crystal & case & theory & remark & result \\
\hline
dissociation of adsorbed SiBrI into SiBr* and I* on Si-terminated C54 TiSi2(111) & - & rev-vdW-DF2 & this method missed its lab check; no saddle, as the path falls straight to the products & energy of the proposed path's top above the adsorbed reactant 0.13 eV \\
the reaction Ni(iPr-dad)2* → Ni(iPr-dad)* + iPr-dad* on Al/Ni-terminated NiAl(110) precovered with 12.2 Al per nm² & 1.64 nm² cell, iPr-dad: 1,4-diisopropyl-1,4-diazabutadiene & r2SCAN+rVV10//rev-vdW-DF2 & the same calculation in rev-vdW-DF2 missed its lab check on clean surfaces' barriers; the barrier may be too high, as the path starts above the reactants' lowest state; no saddle was found on the path & energy of the proposed path's top above the adsorbed reactant 1.33 eV; energy of the proposed path's top relative to the gas-phase reactant 0.08 eV \\
the reaction RuF5* → RuF4* + F* on Ru/Si-terminated CsCl-type RuSi(110) precovered with 4.1 I per nm² & 0.97 nm² cell & r2SCAN+rVV10//rev-vdW-DF2 & the same calculation in rev-vdW-DF2 missed its lab check on clean surfaces' barriers; the surface itself rearranges; an adsorbed state may be short-lived; it may split as it lands; the layer rearranges into a higher form than its reference, and a lower one may exist; no saddle, as the path falls straight to the products & energy of the proposed path's top above the adsorbed reactant 0.09 eV \\
dissociation of adsorbed Si2H6 into adsorbed SiH3SiH2 and H on the Cl-covered, Si-terminated TaSi2(10-12) surface (9.2 Cl nm⁻²) & simulation cell of 1.53 nm² in the surface plane & RPBE//rev-vdW-DF2 & the surface itself rearranges; the layer rearranges into a lower form than its reference; it may split as it lands; the layer has a lower arrangement that the search missed; counts from the reactant's rearranged layer; the top may be too high, as its layer is in a higher form than the reactant's; may include a further rebuilding of the surface; the layer is metastable; no saddle was found on the path; the reactant is unbound in this method, so this means little & energy of the proposed path's top above the adsorbed reactant 2.48 eV \\
the reaction SiIN(C(CH3)(NCH(CH3)2))(CH(CH3)2)* → iPr-amd* + SiI* on Co/Si-terminated CoSi2(110) & iPr-amd: N,N'-diisopropylacetamidinate & r2SCAN+rVV10//rev-vdW-DF2 & the same calculation in rev-vdW-DF2 missed its lab check; no saddle, as the path falls straight to the products & energy of the proposed path's top above the adsorbed reactant 0.32 eV \\
reaction Sc(cyclo[CCHCHCHCH])(Cp)* → Sc(Cp)* + cyclo[CCHCHCHCH]* on Sc/Si-terminated ScSi(010) (axes c < a < b) & - & rev-vdW-DF2 & this method missed its lab check; a much lower path may exist; no saddle, and the path may rise further & energy of the proposed path's top above the adsorbed reactant 2.23 eV \\
reaction Al(CH3CH(CH2)CH3)3I* → Al(CH3CH(CH2)CH3)2I* + CH3CH(CH2)CH3* on Al/Cu-terminated η2-CuAl(001) (axes b < c < a) & - & optB88-vdW//rev-vdW-DF2 & the same calculation in rev-vdW-DF2 missed its lab check; no saddle was found on the path & energy of the proposed path's top above the adsorbed reactant 0.51 eV \\
the reaction Al(CH3CH(CH2)CH3)3* → Al(CH3CH(CH2)CH3)2* + CH3CH(CH2)CH3* on Al/Sc-terminated Al3Sc(111) precovered with 15.3 Al per nm² & 2.03 nm² cell & r2SCAN+rVV10//rev-vdW-DF2 & the same calculation in rev-vdW-DF2 missed its lab check on clean surfaces' barriers; the surface itself rearranges; an adsorbed state may be short-lived; the layer rearranges into a higher form than its reference, and a lower one may exist; no saddle, as the path falls straight to the products; the top lies below the separated reactants or products & energy of the proposed path's top above the adsorbed reactant -0.03 eV \\